r2SCAN run on C solute atom in the [001]-tilt Σ5 (210) symmetric grain boundary of bcc Nb, preferred interstitial site, areal solute density 1/0.98 nm⁻² (remark: this method missed its lab check) finished: segregation energy with respect to the interstitial solute in bulk Nb (negative if bound) = -0.74 eV